DFT results

Sn3Se in Pmm2 was studied in r²SCAN, where its density of states within about 0.4 eV of the Fermi level equals 0.395 states/eV per atom. Within PBEsol, TiVB2 in Amm2 (1 + 1 superlattice) is found to have a density of states within about 0.4 eV of the Fermi level of 0.444 states/eV per atom. Ta3Nb3GaPt in R3 (1 + 1 superlattice) was studied in r²SCAN, where its density of states within about 0.4 eV of the Fermi level equals 1.082 states/eV per atom. Pt2CoNi2Al3 in R3m was studied in LDA, where its density of states within about 0.4 eV of the Fermi level equals 0.899 states/eV per atom, its spin polarisation near the Fermi level equals -42.28 % and its largest spin moment on one atom equals 1.207 μB.